Crystal & Symmetry & System & Functional & Volume [Å³ per atom] \\
\hline
TaRuRhCo & Pmmm & +3% uniaxial strain along [010] & PET-OMat-S (machine-learned potential) & 14.0 \\
B$_{6}$N$_{5}$P & P$\bar{6}$m2, #187 & - & GFN1-xTB (tight binding) & 10.1 \\
CdTiO$_{2}$S & P4/mmm, #123 & - & MACE-MPA-0 (machine-learned potential) & 14.9 \\
Ba$_{2}$BiTaO$_{6}$ (barium bismuth tantalum oxide) & P4/mmm, #123 & - & PBEsol & 15.6 \\
Hf$_{2}$Zr$_{2}$NbN$_{5}$ (hafnium zirconium niobium nitride) & I4/mmm, #139 & -2% biaxial strain in the (110) plane & PBE & 11.3 \\
ordered AlAs$_{0.5}$Sb$_{0.5}$ & R3m, #160 & +1% biaxial strain in the (0001) plane & PET-OMat-S+D3(BJ) (machine-learned potential) & 26.3 \\
RuNiAl$_{2}$ intermetallic & P4/mmm, #123 & +0.8% uniaxial strain along [001] & RPBE & 13.2 \\
ZnAl$_{6}$SnN$_{8}$ (zinc aluminum tin nitride) & Pm, #6 & -4.5% uniaxial strain along [010] & PBE & 11.1 \\
CaMgPt$_{6}$O$_{8}$ (calcium magnesium platinum oxide) & Pm$\bar{3}$, #200 & +3% biaxial strain in the (110) plane & MACE-MPA-0 (machine-learned potential) & 12.6 \\
LuNbO$_{4}$ (lutetium niobium oxide) & P2/c, #13 & +1.5% biaxial strain in the (001) plane & PBEsol & 11.9 \\
Pt$_{6}$GeSb & I4mm, #107 & - & PET-OMAD-S (machine-learned potential) & 15.8 \\
Fe$_{5}$Hg$_{3}$Ge$_{2}$ (iron mercury germanide) & Cmcm, #63 & - & PBE & 16.1 \\